Ba₂AlAtO₆ (space group Fm3̄m, cubic) was studied in r2SCAN meta-GGA, where its net magnetization equals 0.0 μ_B/atom.
MnAu6Zn (space group Cmce) was studied in r2SCAN meta-GGA (remark: the magnetic order is undecided), where its net magnetization equals 0.6 μ_B/atom.
Within r2SCAN meta-GGA, Ga₂SiN₃ (space group Pmn2₁, orthorhombic) is found to have a net magnetization of 0.0 μ_B/atom.
Within r2SCAN meta-GGA, MnPd₂Au₂ (space group C2/m, monoclinic) is found to have a net magnetization of 0.0 μ_B/atom.
Within r2SCAN meta-GGA, Y₂Rh₃Pt₃B₄ (space group P6/mmm, hexagonal) is found to have a net magnetization of 0.0 μ_B/atom.
EuTa₂S₆ (space group Pbcn, orthorhombic) was studied in r2SCAN meta-GGA, where its net magnetization equals 0.8 μ_B/atom.
Within r2SCAN+rVV10, CaMoO3 (space group Imma) is found to have a net magnetization of 0.0 μ_B/atom.
Within DFT (PBEsol), LaTh2Mn3C6 (space group Amm2) (remark: the magnetic order is undecided) is found to have a net magnetization of 0.0 μ_B/atom.